Simulation summary

1. ZrHfO4 (P21), gadolinium on the hafnium site, chemically ordered alloy: r²SCAN d_min(Gd–O), q = 0 2.17 Å, displacement of Gd from the lattice site in charge state 0 0.07 Å